{"compound": "4H-SiC", "space_group": "P63mc", "system": "complex formed by a N substitutional on C and a C-on-Si antisite defect (N_C–C_Si), 4H polytype, charge 0, spin 1/2, on the hexagonal site of C and the quasi-cubic site of Si, about Cs symmetry, nucleus: Si with 4 C at 1.88 to 1.91 Å, 2.66 Å from the atom with the most spin", "method": "DD-PBE0 on HSE06 geometries", "net spin on the atom (in its Voronoi cell) [electrons]": 0.039}
{"compound": "tetragonal SrTiO3", "system": "Ir substitutional on Ti (Ir_Ti), charge +2, spin 3/2, about C1 symmetry, nucleus: Ir with 6 O at 1.89 to 1.92 Å, part of the defect and with the most spin", "method": "DD-PBE0 on HSE06 geometries", "remark": "some of the distortion may be the host's own", "net spin on the atom (in its Voronoi cell) [electrons]": 1.554}
{"compound": "monoclinic HfO2", "space_group": "P21/c", "system": "complex formed by an Y substitutional on Hf and an Y substitutional on Hf (Y_Hf–Y_Hf), charge -1, spin 1/2, about C1 symmetry, nucleus: Y with 7 O at 2.17 to 2.31 Å, part of the defect, 2.26 Å from the atom with the most spin", "method": "HSE06", "remark": "a lower, rearranged state exists", "net spin on the atom (in its Voronoi cell) [electrons]": -0.004, "net s spin on the atom (in its PAW sphere) [electrons]": -0.001, "net p spin on the atom (in its PAW sphere) [electrons]": -0.003, "net d spin on the atom (in its PAW sphere) [electrons]": -0.007, "net f spin on the atom (in its PAW sphere) [electrons]": 0.001}
{"compound": "monoclinic ZrO2", "system": "complex formed by a Si substitutional on Zr and a Hf substitutional on Zr (Si_Zr–Hf_Zr), charge -1, spin 1/2, about C1 symmetry, nucleus: Hf with 7 O at 2.04 to 2.26 Å, part of the defect, 3.45 Å from the atom with the most spin", "method": "DD-PBE0 on HSE06 geometries", "net spin on the atom (in its Voronoi cell) [electrons]": 0.009}
{"compound": "wurtzite GaN", "space_group": "P63mc", "system": "complex formed by a Mn substitutional on Ga and an Al substitutional on Ga (Mn_Ga–Al_Ga), charge 0, spin 2, about Cs symmetry, nucleus: Ga with 4 N at 1.94 to 1.95 Å, 3.2 Å from the atom with the most spin, mean of 2 alike", "method": "HSE06", "net spin on the atom (in its Voronoi cell) [electrons]": 0.010, "net s spin on the atom (in its PAW sphere) [electrons]": 0.004, "net p spin on the atom (in its PAW sphere) [electrons]": 0.007, "net d spin on the atom (in its PAW sphere) [electrons]": 0.001}
{"compound": "ordered Hf0.5Zr0.5O2", "space_group": "Pc", "system": "complex formed by a W substitutional on Hf and an Al substitutional on Zr (W_Hf–Al_Zr), polar orthorhombic phase, Hf and Zr in alternate (001) planes, charge -2, spin 3/2, about C1 symmetry, nucleus: W with 6 O at 2.08 to 2.24 Å, part of the defect and with the most spin", "method": "r2SCAN on HSE06 geometries", "net spin on the atom (in its Voronoi cell) [electrons]": 2.145}
{"compound": "alpha-quartz SiO2", "space_group": "P3221", "system": "Ag on Si's site, charge +1, spin 1, about C1 symmetry, nucleus: Ag with 4 O at 1.89 to 2.23 Å, part of the defect, 2.23 Å from the atom with the most spin", "method": "PBEsol on HSE06 geometries", "remark": "a lower, rearranged state exists; may be spin-contaminated", "net spin on the atom (in its Voronoi cell) [electrons]": 0.126}
{"compound": "rutile SnO2", "system": "Co substitutional on Sn (Co_Sn), charge +1, spin 1, about C2v symmetry, nucleus: Sn with 6 O at 2.04 to 2.13 Å, 3.58 Å from the atom with the most spin, mean of 2 alike", "method": "HSE06", "remark": "the ground state is unsure", "net spin on the atom (in its Voronoi cell) [electrons]": 0.000, "net p spin on the atom (in its PAW sphere) [electrons]": -0.001, "net d spin on the atom (in its PAW sphere) [electrons]": -0.001}